Calculated properties

With HSE06, we obtain for Ca4Zn2Al in R-3m, No. 166 a calculated band gap of 0.0 eV.